First-principles data

InGaZnO$_4$ (amorphous), Ga atom (bonded to 5 O; 2.94 Å from the defect) at interstitial H (charge +1; as a hydroxyl; nearest metals Ga at 2.5 Å, In at 2.6 Å, In at 2.7 Å, In at 2.9 Å and Ga at 2.9 Å) by LAK on r2SCAN geometries (remark: such values missed their lab check; a learned potential made the glass; includes a lasting rearrangement of the glass; the sign means little, as η is near 1) → quadrupole coupling C_Q of ⁷¹Ga -10.5 MHz